Computed values

With r2SCAN, we obtain for SrBe3P3 [Pm-3n] a formation energy per atom of -0.62 eV per atom.

Calculations on AgSbSe2 [R-3m] with r2SCAN yield a D_calc of 6.75 g cm⁻³, an energy relative to competing phases of 31 meV/atom, a cohesive energy (E_coh) of 2.83 eV per atom and a total density of states (TDOS) at EF of 0.01 per eV per atom. Experiment gives it a density of 6.6 g/cm³ (rhombohedral).

Calculations on Li2VP2 [P-4m2] with r2SCAN yield a V/N of 17.6 A^3/atom.

Calculations on Li2Sb [Fm-3m] with r2SCAN, for the best-conducting or the mean polarisation yield a lowest plasmon energy ħω_p (highest-conductivity or averaged polarization) of 2.46 eV.